1. InAl3N4 (P3m1, #156), -1.5% biaxial strain in the (0001) plane, other dimensions held: GGA-PBEsol lowest ω_opt(Γ) (< 0 if imaginary) 91.99 cm^-1, average high-frequency dielectric constant 5.316
2. In2NAs (R3m, #160), -3% biaxial strain in the (0001) plane, other dimensions held: PET-OMat-S (machine-learned potential) (remark: without LO-TO splitting) highest Γ-point phonon frequency 470 cm^-1
3. KInClBr (Amm2, #38): rev-vdW-DF2 mass per unit volume 3.571 g/cm3, average nearest-neighbour interatomic distance 3.068 angstrom, unit cell dimension a 4.916 angstrom, unit cell dimension b 4.196 angstrom, cell length c 12.14 angstrom, ⟨d⟩ from the K site to its 3 NNs 3.227 angstrom
4. MnP-type platinum silicide, -0.75% biaxial strain in the (010) plane: r²SCAN density of electronic states g(E) within roughly 0.2 eV on either side of the Fermi level 0.214 states/eV per atom, E_strain 1.186 meV per atom, direction-averaged in-plane stress σ_ip (positive for tension) -1.882 GPa
5. InGaSSe (P3m1, #156): PBE+D3(BJ)-ATM E_f -0.6 eV per atom
6. Rb4PtPdF12 (R-3m, #166), at 1.5 GPa: GGA-PBE (remark: doubtful) conduction-band effective mass 4.24 m0
7. Pt2NiIn (C2/m): LDA cell volume per atom 15 Å3/atom
8. TaOS (Cmmm, #65): vdW-DF-C09 E_f -2.0 eV per atom